DFT results

## compacted amorphous SiO₂, one NH3 molecule, in the ring of 8 Si and 8 O forming one cell's limiting constriction, whose centre lies 1.9 Å from the nearest atom of the undistorted network, shortest contact 1.99 Å for H···O
transition-state theory on r2SCAN+rVV10 results
remark: not checked against measurements; the glass is a bond-switching model; uncertain by an order of magnitude or more; a real film may be far more permeable
log10 permeability coefficient (mol m⁻¹ s⁻¹ Pa⁻¹) for that cell at 200 °C, dilute gas: -25.5
log10 permeability coefficient (mol m⁻¹ s⁻¹ Pa⁻¹) for that cell at 400 °C, dilute gas: -22.6
log10 permeability coefficient (mol m⁻¹ s⁻¹ Pa⁻¹) for that cell at 900 °C, dilute gas: -19.5